First-principles data

At the SevenNet-0 (machine-learned potential) level, beta-SnTe ((001)-plane biaxial strain: -3%) shows a lowest optical phonon at the zone centre (negative if imaginary) of 22.50 cm⁻¹.